[r²SCAN on HSE06 geometries] low quartz (silicon(IV) oxide), H-P pair (H_i–P_Si), charge -1, spin 1/2, about C1 symmetry, nucleus: H with 1 P at 1.44 Å, part of the defect, 1.44 Å from the atom with the most spin (remark: this charge is never the stable one): isotropic ¹H hyperfine coupling a = 178 MHz, axial ¹H hyperfine coupling b (A∥ = a + 2b) = 5.19 MHz, net spin on the atom (in its Voronoi cell) = 0.128 electrons